## OH-terminated amorphous SiO2 (4.1 OH nm⁻²), reaction O-H* + Mo(C6H6)2 → O-Mo(C6H6)(C6H6·H)* at a full inhibitor layer of bis(dimethylamino)dimethylsilane (bound by SiMe2(NMe2)2 + H* → SiC4H12N* + C2H7N; 2.1 per nm²), 1.45 nm² supercell
r²SCAN+rVV10 results
remark: not checked against measurements; one patch of a glass that a learned potential made; the slab has a lower form
ETS − EIS, with the adsorbed state as initial state (IS): 2.41 eV

## Cl-covered Si(001)-2×1, reaction PH3(g) + Cl* → PH2* + HCl(g) (exchange with a surface group; the two bonds swap partners) at a surface Si atom, 2.36 nm² cell
r²SCAN+rVV10 results
remark: not checked against measurements
surface reaction barrier from the adsorbed reactant, E_act: 0.94 eV
apparent activation energy (TS relative to the separated reactants): 0.82 eV
reverse barrier height with respect to an intermediate: 0.12 eV